Formula	System	Functional	Remark	Result
reactant complex (RC) of the protolysis BCl3(g) + CH3C(O)OH(g) → BCl2OC(CH3)(O)(g) + HCl(g)	multiplicity: singlet	ωB97X-D3(BJ)	-	r_H–Cl (bond formed during the reaction) 2.04 Å; MBO of the H–Cl bond that forms in the reaction 0.17
fluorinated α-Al2O3(0001) with 10.2 F/nm²	ligand transfer F* + SnCl4 → Cl* + SnFCl3, which hands Cl to a top Al atom (originally bonded to 2 O and 2 F), cell area 1.37 nm²	r²SCAN+rVV10	the starting site has a lower form	zero-point correction to the adsorption energy before reaction 0.02 eV; ΔZPE of reaction (separated reactants → separated products) -0.01 eV